According to r2SCAN+rVV10, the etch step (*Si)3CF + H(g) → (*Si)2CHF + *Si• (H• breaking the C-Si back bond, from the C side) on 4H-SiC(000-1), with one F on each top C atom (0.98 nm² cell) (remark: on the hexagonally stacked one of this polytype's two terraces) has a change in the cell's outward dipole (after the step, with any gaseous product gone, from the surface before the step) of 0.07 e Å.
At the r2SCAN+rVV10 level, the etch step (*Ge)(*GeH)2GeH + F2(g) → (*Ge)(*GeH)2GeF + HF(g) (F2 replacing H) on Ge(110):H (1 H per top Ge) (cell area 1.36 nm²) shows a change in the cell's outward dipole (after the step, with any gaseous product gone, from the surface before the step) of -0.17 e Å.
According to r2SCAN+rVV10, the reaction O-Zr(C5H5)(NMe2)2* + H2O → O-Zr(C5H5)(NMe2)(OH)* + HNMe2 (co-reactant's ligand exchange; following O-H* + ZrCp(NMe2)3 → O-Zr(C5H5)(NMe2)2* + HNMe2; the grafted Zr is bonded to one O and one OH of the surface) on amorphous HfO2 with a surface OH density of 6.7 nm⁻² (cell area 1.19 nm²) (remark: one patch of a glass that a learned potential made) has a change in the cell's outward dipole (after the step, with any gaseous product gone, from the surface before the step) of 0.04 e Å.
At the r2SCAN+rVV10 level, the reaction Si-H* + SiH(NMe2)3 → Si-NMe2* + SiH2(NMe2)2 (ligand's swap with surface hydrogen) on Si(100)-(2×1), with one H on each dimer atom (1.18 nm² cell) shows a change in the cell's outward dipole (after the step, with any gaseous product gone, from the surface before the step) of 0.19 e Å.
At the r2SCAN+rVV10 level, the etch step PF3(g) → F (on 1 Sn) + PF2 (on 1 O and 1 Sn) (PF3 breaking its P-F bond) on SnO2(110) (rutile, P4_2/mnm, clean surface) (cell area 1.29 nm²) (remark: sensitive to the slab's thickness) shows a change in the cell's outward dipole (with the products adsorbed, from the surface before the step) of 0.03 e Å.
At the r2SCAN+rVV10 level, the reaction H2(g) + CH3* → H* + CH4(g) (exchange with a surface group; the molecule's H atom bonds to the surface group's C atom, and the rest of the molecule stays on the surface) at a surface Ga atom on otherwise clean GaP(110) (a neighbouring P bears H, 1.25 nm² cell) shows a change in the cell's outward dipole (at the transition state, from the surface before the step) of 0.16 e Å and a change in the cell's outward dipole (after the step, with any gaseous product gone, from the surface before the step) of -0.07 e Å.
At the r2SCAN+rVV10 level, the etch step CCl4(g) → CCl3 (near the surface, with no covalent bond to it) + Cl (on 1 Al), with the surface's Al-O formed, where the CCl3 is held as a cation (CCl4 breaking its C-Cl bond) on amorphous Al2O3 (bare surface) (cell area 1.11 nm²) (remark: one patch of a glass that a learned potential made) shows a change in the cell's outward dipole (with the products adsorbed, from the surface before the step) of 0.74 e Å.
According to r2SCAN+rVV10, the etch step HCl(g) → Cl (on 1 Ga) + H (on 1 As) (HCl splitting its H-Cl bond, starting over Ga and As) on bare GaAs(110) slab (cell area 1.35 nm²) (remark: for a side route, as the step probably has no barrier) has a change in the cell's outward dipole (at the transition state, from the surface before the step) of -0.12 e Å.
At the r2SCAN+rVV10 level, the reaction O-Hf(OiPr)3* → O-Hf(OH)(OiPr)2* + MeCH=CH2 (alkene elimination; following O-H* + Hf(OiPr)4 → O-Hf(OiPr)3* + iPrOH; the grafted Hf is bonded to one O and one OH of the surface) on α-cristobalite SiO2(101) with 4.9 single silanols per nm² (1.63 nm² cell) shows a change in the cell's outward dipole (after the step, with any gaseous product gone, from the surface before the step) of -0.02 e Å.
At the r2SCAN+rVV10 level, the reaction Cl* + H* → HCl(g) (recombinative desorption) at two top atoms that face each other across a trough (Al-Cl and N-H) on otherwise clean AlN(10-10) surface (cell area 1.23 nm²) shows a change in the cell's outward dipole (after the step, with any gaseous product gone, from the surface before the step) of 0.27 e Å.
At the r2SCAN+rVV10 level, the etch step (*N)SiF3 + CHF3(g) → *N(CHF2) + SiF4(g) (CHF3 breaking the last Si-N back bond; once the site has reacted with 2 HF) on β-Si3N4(0001) with 6.0 NH2 and 6.0 NH per nm² (1.50 nm² cell) shows a change in the cell's outward dipole (after the step, with any gaseous product gone, from the surface before the step) of 0.04 e Å.
At the r2SCAN+rVV10 level, the etch step (*Ge)(*GeF)(*Si)SiF + H(g) → (*Ge)(*GeF)SiHF + *Si• (H• breaking the Si-Si back bond) on (2×1)-reconstructed Si0.5Ge0.5(100) surface with each dimer atom terminated by one fluorine atom (at a site with one Si that starts bonded to F at 1.59, Si at 2.35, Ge at 2.39 and Ge at 2.47 Å, whose 2.35 Å bond breaks, 1.22 nm² cell) (remark: one random arrangement of the alloy) shows a change in the cell's outward dipole (with the products adsorbed, from the surface before the step) of 0.11 e Å.